Calculations on a neutral Mo-on-Se antisite (site 8 of 8) in TaWMo2Se8 in Cm (24-atom cell, from the pure elements) with PET-OMat-S (machine-learned potential) (remark: doubtful: it includes the strain energy of another functional's geometry) yield a defect formation enthalpy ΔHf of 4.1 eV.

With r²SCAN, we obtain for Li incorporated on the Cu sublattice (LiCu) (site 2 of 2) in orthorhombic BaCu3O4 in Cmmm, #65 (1 in 12) (remark: doubtful: the moment doesn't fit the electron count, so bands are partly filled on this k-mesh) a total spin moment per cell of 2.652 Bohr magnetons and a maximum atom-resolved spin moment of 0.547 Bohr magnetons.

Calculations on the (010) surface of Y5S6 in C2/m (17.3 Å film) with GGA-PBEsol yield a DOS within ~0.2 eV of EF of 0.383 states/eV per atom.

With rSCAN, we obtain for Pb incorporated on the Bi sublattice (PbBi) in trigonal GeBiTe3 in P-31m, #162 (1 in 6) (remark: doubtful: it includes the strain energy of another functional's geometry) an energy of substitution of 0.0 eV.

With vdW-DF2, we obtain for a neutral Zn vacancy in Pt6ZnSb in Fm-3m (32-atom cell, from the pure elements) (remark: doubtful: it includes the strain energy of another functional's geometry) a defect formation enthalpy ΔHf of 0.4 eV.

With GGA-PBEsol, we obtain for the (100) face of orthorhombic Au5Ag2Al in Pbam, #55 (14.0 Å film) (remark: doubtful) a DOS within ~0.2 eV of EF of 0.252 states/eV per atom.

Calculations on a neutral Co-on-Ga antisite in HfCo2Ga in Fm-3m (32-atom cell) with r²SCAN yield a DOS within ~0.4 eV of EF of 0.417 states/eV per atom, a spin polarisation near the Fermi level of 38.08 %, a total spin moment per cell of 14 Bohr magnetons and a maximum atom-resolved spin moment of 2.243 Bohr magnetons.

Calculations on a two-dimensional (2D) nanosheet of rhombohedral BiSbSeTe2 in R3m, #160 (2 layers) with HSE (remark: doubtful) yield an electron affinity of 4.4 eV.

With r²SCAN, we obtain for the (11-20) face of rhombohedral Ba2CaAu in R3m, #160 (8.9 Å film) a DOS within ~0.2 eV of EF of 1.148 states/eV per atom.

Calculations on the neutral vanadium vacancy (Vac_V) in tetragonal VCuZn6 in P4/mmm, #123 (32-atom cell) with r²SCAN (remark: doubtful) yield an average outward displacement of the defect's nearest neighbors of -0.038 angstrom and a maximum atomic displacement in the host lattice of 0.057 angstrom.

With PET-OMat-S (machine-learned potential), we obtain for rhombohedral TiInNi2O6 in R3, #146 a polycrystalline shear modulus in the Voigt-Reuss-Hill approximation of 28.51 GPa, a Young's modulus (Voigt–Reuss–Hill average) of 80.65 GPa, a maximum zone-centre vibrational frequency of the computational cell of 640.4 cm⁻¹, an energy of mixing ΔE_mix (reference states: InNiO3 and TiNiO3, both in space group R3c) of 7.471 meV per atom, a Voigt-Reuss-Hill Poisson ratio ν_VRH of 0.414 and a speed of sound (longitudinal, polycrystalline) of 5.815 km s⁻¹.

With optB88-vdW, we obtain for trigonal ScHfN in P3m1, #156 a computed band gap Eg of 0.0 eV.